{"formula": "one Se atom on free-standing graphene with a trivacancy", "xc": "r²SCAN+rVV10", "remark": "r2SCAN+rVV10 missed the one such barrier measured; bonds of the sheet break open", "energy relative to the free atom (at the transition state for passing through) [eV]": -4.27}